amorphous Ga-Zn mixed oxide with a molar Ga-to-Zn ratio of 5:1, Ga atom (bonded to 4 O; 3.26 Å from the defect) at interstitial H (charge -1; as a hydroxyl; nearest metals Ga at 2.3 Å, Ga at 2.4 Å, Ga at 2.6 Å, Zn at 2.7 Å and Ga at 3.1 Å)
functional: r2SCAN
remark: not checked against measurements; a learned potential made the glass; metals trap two of the electrons; without the cell's charged background, about 0.2 eV higher per unit of positive charge; with the core hole its sign may differ
initial-state Ga 1s binding-energy shift (relative to its element's mean in the defect-free film): 0.06 eV
initial-state Ga 1s binding-energy shift (relative to the same atom without the defect): -0.19 eV

amorphous In-Ga-Zn oxide (In:Ga:Zn = 1:4:1), Ga atom (with a share of the trapped electrons; neighbours O at 1.85, 1.90 and 2.00 Å; nearest metal In at 2.61 Å; 2.61 Å from the defect) at interstitial H (charge -1; as a hydroxyl; nearest metals Ga at 2.3 Å, Ga at 2.4 Å, Ga at 2.6 Å, Ga at 2.7 Å and Ga at 2.8 Å)
functional: r2SCAN
remark: not checked against measurements; a learned potential made the glass; metals trap two of the electrons, and in HSE06 such forms are almost never as stable as charge +1; includes a lasting rearrangement of the glass; without the cell's charged background, about 0.2 eV higher per unit of positive charge; with the core hole its sign may differ
initial-state Ga 1s binding-energy shift (relative to its element's mean in the defect-free film): 0.04 eV
initial-state Ga 1s binding-energy shift (relative to the same atom without the defect): -0.20 eV

a-In–Ga–Zn–O with cation ratio In:Ga:Zn = 1:1:2, Ga atom (bonded to 4 O and 1 H; to 4 O without the defect; 1.74 Å from the defect) at interstitial H (charge -1; as H on metal; nearest metals Zn at 1.7 Å, Ga at 1.7 Å, Zn at 2.6 Å, Ga at 3.2 Å and In at 3.3 Å)
functional: r2SCAN
remark: not checked against measurements; a learned potential made the glass; usually not the lowest form at this charge; includes a lasting rearrangement of the glass; without the cell's charged background, about 0.2 eV higher per unit of positive charge; with the core hole its sign may differ
initial-state Ga 1s binding-energy shift (relative to its element's mean in the defect-free film): -0.20 eV
initial-state Ga 1s binding-energy shift (relative to the same atom without the defect): -0.13 eV

amorphous In-Ga mixed oxide with a molar In-to-Ga ratio of 1:5, Ga atom (bonded to 4 O; 3.55 Å from the defect) at interstitial H (charge +1; as a hydroxyl; nearest metals Ga at 2.3 Å, In at 2.6 Å, Ga at 2.7 Å, In at 2.9 Å and In at 2.9 Å)
functional: r2SCAN
remark: not checked against measurements; a learned potential made the glass; without the cell's charged background, about 0.2 eV higher per unit of positive charge; with the core hole its sign may differ
initial-state Ga 1s binding-energy shift (relative to its element's mean in the defect-free film): 0.07 eV
initial-state Ga 1s binding-energy shift (relative to the same atom without the defect): 0.07 eV

amorphous Ga-Zn oxide (Ga:Zn = 1:1), Ga atom (bonded to 5 O; 3.78 Å from the defect) at an O vacancy holding one H (charge +1; as H on metal; the missing O was bonded to 2 Ga and 1 Zn; nearest metals Ga at 1.8 Å, Ga at 2.7 Å, Zn at 3.0 Å, Zn at 3.5 Å and Ga at 3.6 Å)
functional: r2SCAN
remark: not checked against measurements; a learned potential made the glass; without the cell's charged background, about 0.2 eV higher per unit of positive charge; with the core hole its sign may differ
initial-state Ga 1s binding-energy shift (relative to its element's mean in the defect-free film): 0.38 eV
initial-state Ga 1s binding-energy shift (relative to the same atom without the defect): 0.37 eV

a-In–Ga–Zn–O with cation ratio In:Ga:Zn = 2:3:1, Ga atom (neighbours O at 1.82, 1.83, 1.85 and 1.93 Å; nearest metal In at 3.03 Å; 2.91 Å from the defect) at interstitial H (charge +1; as a hydroxyl; nearest metals Ga at 2.4 Å, Ga at 2.5 Å, Ga at 2.9 Å, Ga at 2.9 Å and In at 3.4 Å)
functional: r2SCAN
remark: not checked against measurements; a learned potential made the glass; without the cell's charged background, about 0.2 eV higher per unit of positive charge; with the core hole its sign may differ
initial-state Ga 1s binding-energy shift (relative to its element's mean in the defect-free film): 0.11 eV
initial-state Ga 1s binding-energy shift (relative to the same atom without the defect): 0.19 eV

InGaZnO<sub>4</sub> (amorphous), Ga atom (with a share of the trapped electrons; neighbours O at 1.89 and 1.95 Å; H at 1.62 Å; nearest metal In at 2.61 Å; 1.59 Å from the defect) at an O vacancy with one H 2.6 Å away (charge -1; as H on metal; the missing O was bonded to 1 In, 1 Ga and 1 Zn; the metals nearest to the vacant site are In at 1.5 Å, Ga at 1.6 Å, Ga at 2.6 Å, Ga at 3.5 Å and Ga at 3.6 Å)
functional: r2SCAN
remark: not checked against measurements; a learned potential made the glass; the structure isn't a minimum in HSE06; metals trap two of the electrons, and in HSE06 such forms are almost never as stable as charge +1; without the cell's charged background, about 0.2 eV higher per unit of positive charge; with the core hole its sign may differ
initial-state Ga 1s binding-energy shift (relative to its element's mean in the defect-free film): 0.05 eV
initial-state Ga 1s binding-energy shift (relative to the same atom without the defect): 0.22 eV

Ga<sub>2</sub>O<sub>3</sub> (amorphous), Ga atom (bonded to 4 O; 3.26 Å from the defect) at an O vacancy holding two H (charge +2; as one H on metal and a hydroxyl; the missing O was bonded to 3 Ga; nearest metals Ga at 1.7 Å, Ga at 2.1 Å, Ga at 2.9 Å, Ga at 3.3 Å and Ga at 3.4 Å)
functional: r2SCAN
remark: not checked against measurements; a learned potential made the glass; without the cell's charged background, about 0.2 eV higher per unit of positive charge; with the core hole its sign may differ
initial-state Ga 1s binding-energy shift (relative to its element's mean in the defect-free film): -0.01 eV
initial-state Ga 1s binding-energy shift (relative to the same atom without the defect): 0.23 eV

a-In–Ga–Zn–O with cation ratio In:Ga:Zn = 1:3:6, Ga atom (bonded to 4 O; 3.88 Å from the defect) at interstitial H (charge -1; as a hydroxyl; nearest metals Zn at 2.4 Å, Zn at 2.4 Å, Ga at 2.6 Å, In at 2.7 Å and Ga at 3.0 Å)
functional: r2SCAN
remark: not checked against measurements; a learned potential made the glass; metals trap two of the electrons, and in HSE06 such forms are almost never as stable as charge +1; includes a lasting rearrangement of the glass; without the cell's charged background, about 0.2 eV higher per unit of positive charge; with the core hole its sign may differ
initial-state Ga 1s binding-energy shift (relative to its element's mean in the defect-free film): -0.02 eV
initial-state Ga 1s binding-energy shift (relative to the same atom without the defect): -0.10 eV

amorphous In-Ga mixed oxide with a molar In-to-Ga ratio of 2:1, Ga atom (bonded to 4 O; 2.82 Å from the defect) at interstitial H (charge -1; as a hydroxyl; nearest metals In at 2.5 Å, In at 2.6 Å, In at 2.7 Å, Ga at 2.8 Å and Ga at 3.1 Å)
functional: r2SCAN
remark: not checked against measurements; a learned potential made the glass; metals trap two of the electrons, and in HSE06 such forms are almost never as stable as charge +1; includes a lasting rearrangement of the glass; without the cell's charged background, about 0.2 eV higher per unit of positive charge; with the core hole its sign may differ
initial-state Ga 1s binding-energy shift (relative to its element's mean in the defect-free film): 0.26 eV
initial-state Ga 1s binding-energy shift (relative to the same atom without the defect): 0.01 eV

amorphous In-Ga mixed oxide with a molar In-to-Ga ratio of 1:2, Ga atom (bonded to 4 O; 3.63 Å from the defect) at an O vacancy holding one H (charge -1; as H on metal; the missing O was bonded to 2 Ga; nearest metals Ga at 1.4 Å, Ga at 1.7 Å, Ga at 2.6 Å, In at 2.9 Å and In at 3.5 Å)
functional: r2SCAN
remark: not checked against measurements; a learned potential made the glass; metals trap two of the electrons, and in HSE06 such forms are almost never as stable as charge +1; without the cell's charged background, about 0.2 eV higher per unit of positive charge; with the core hole its sign may differ
initial-state Ga 1s binding-energy shift (relative to its element's mean in the defect-free film): 0.43 eV
initial-state Ga 1s binding-energy shift (relative to the same atom without the defect): 0.08 eV

amorphous Ga-Zn oxide (Ga:Zn = 2:1), Ga atom (bonded to 5 O; 3.45 Å from the defect) at interstitial H (charge +1; as a hydroxyl; nearest metals Ga at 2.4 Å, Ga at 2.5 Å, Zn at 2.5 Å, Ga at 2.6 Å and Ga at 3.4 Å)
functional: r2SCAN
remark: not checked against measurements; a learned potential made the glass; includes a lasting rearrangement of the glass; without the cell's charged background, about 0.2 eV higher per unit of positive charge; with the core hole its sign may differ
initial-state Ga 1s binding-energy shift (relative to its element's mean in the defect-free film): 0.11 eV
initial-state Ga 1s binding-energy shift (relative to the same atom without the defect): 0.03 eV